First-principles data

TiRhAs (Pnma) by r2SCAN meta-GGA → orbital-resolved DOS at EF for Ti 3d (eV⁻¹ per Ti atom) 0.23, orbital-resolved DOS at EF for Rh 4d (eV⁻¹ per Rh atom) 0.13, orbital-resolved DOS at EF for As 4s (eV⁻¹ per As atom) 0.001, orbital-resolved DOS at EF for As 4p (eV⁻¹ per As atom) 0.031